Calculated properties

Formula  Symmetry  Case  Method  Remark  DOS within ~0.4 eV of E_F [states/eV per atom]
Ga4NPAs2  #25  antimony-on-phosphorus substitution, 1-in-4 replacement  OFR2  -  0.039
NaPdTl2F6  #139  -  PBEsol  -  0.314
Pd3AgCu2  P4/mmm  neutral Ag vacancy, 24-atom cell  MS-B86bl  doubtful  1.210
Hf6O  #162  neutral nitrogen interstitial, supercell size: 28 atoms  MS-PBEl  -  0.593
ordered Hf0.25Zr0.75P  #156  neutral phosphorus vacancy (site 2 of 4), supercell size: 32 atoms  r2SCAN+D3(BJ)  -  0.346
ScZr2Zn3  P4/mmm  -  PBEsol  -  0.757
CuAl2-type AgIn2  -  aluminum-on-indium substitution, 25% Al-doped  r2SCAN+SOC  -  0.357
ZrTa2Pt2Se10  P-3m1  neutral Se vacancy (site 5 of 5), 45-atom cell  LDA  -  0.362
Nb4AuZnC2  P-6m2  neutral Zn-on-Au antisite, 32-atom cell  r2SCAN-L  -  0.489
La2Pt4ZnGa3  P-4m2  neutral Pt-on-La antisite, 30-atom cell  r2SCAN+SOC  -  0.535
Ba2PdAuAl4  Amm2  neutral Au vacancy, 32-atom cell  r2SCAN  -  0.488
Sr2CaPt7Al2  #166  cadmium-on-aluminum substitution, 25% Cd-doped  BEEF-vdW  -  0.444
V3Ir5  #38  palladium-on-iridium substitution (site 2 of 3), 1-in-20 replacement  PBEsol  -  0.836
Sc4S3  #65  -  r2SCAN-L  -  0.574
VCo3  Pm-3m  Au substituting for Co, 1 in 24  MS-PBEl  -  0.731
Ir2Pt  Cmcm  Zn substituting for Pt, 1 in 12  MS1  -  1.083